DFT results

compound, space group, method, result, experiment
K4ZnP2, R-3m, r2SCAN meta-GGA, ρ_calc 1.99 g/cm3; energy relative to the most stable decomposition products -76 meV per atom; E_coh per atom 2.20 eV/atom, -
LiAuI4, P21/m, r2SCAN+D4, ρ_calc 5.53 g/cm3; energy relative to the most stable decomposition products 162 meV per atom, -
KTiNi5As2, P4/mmm, r2SCAN meta-GGA, ρ_calc 6.19 g/cm3; E_coh per atom 4.31 eV/atom; density of states at the Fermi energy 0.299 per eV per atom, -
Sc4FeOsTl2, P4/mmm, r2SCAN meta-GGA, ρ_calc 8.80 g/cm3; energy relative to the most stable decomposition products 57 meV per atom; E_coh per atom 4.47 eV/atom; density of states at the Fermi energy 0.50 per eV per atom, -
ScFe6Pt6, C2/m, r2SCAN meta-GGA, ρ_calc 13.77 g/cm3; energy relative to the most stable decomposition products 117 meV per atom; E_coh per atom 5.49 eV/atom; density of states at the Fermi energy 0.48 per eV per atom, -
KNaO, P4/nmm, r2SCAN meta-GGA, ρ_calc 2.67 g/cm3; energy relative to the most stable decomposition products 2 meV per atom; E_coh per atom 2.85 eV/atom, -
Ti2AlB6, P6/mmm, r2SCAN meta-GGA, ρ_calc 4.07 g/cm3; energy relative to the most stable decomposition products 41 meV per atom; E_coh per atom 6.29 eV/atom; density of states at the Fermi energy 0.16 per eV per atom, -
Tl2NiPdF6, Fm-3m, r2SCAN+U, ρ_calc 7.75 g/cm3; energy relative to the most stable decomposition products 0 meV per atom, -
CoF4, P2_1/c, r2SCAN meta-GGA, ρ_calc 3.68 g/cm3; energy relative to the most stable decomposition products -50 meV per atom; E_coh per atom 3.46 eV/atom, -
AgSO4, C2/c, r2SCAN meta-GGA, ρ_calc 4.02 g/cm3; energy relative to the most stable decomposition products -18 meV per atom; E_coh per atom 3.88 eV/atom, -
SrCu2Ge2, I4/mmm, r2SCAN meta-GGA, ρ_calc 6.49 g/cm3; E_coh per atom 3.87 eV/atom; density of states at the Fermi energy 0.31 per eV per atom, -
3R-MoS2, R3m, r2SCAN+D4, ρ_calc 4.89 g/cm3; energy relative to the most stable decomposition products -256 meV per atom, "density 5.0098 g/cm³ (3R, single crystal)"